Calculated properties

The (110) surface of La$_{3}$Cu (space group P4/mmm, #123) (7.7 Å thick layer) was studied in HSE06, where its calculated band gap equals 0.0 eV.

Within AM05, Hf$_{6}$Rh$_{8}$NiPt (space group I4/mmm, #139) (remark: doubtful: it includes the strain energy of another functional's geometry) is found to have an energy of mixing from Hf3Rh4Ni and Hf3Rh4Pt in the P4/mmm structure of -15.14 meV/atom.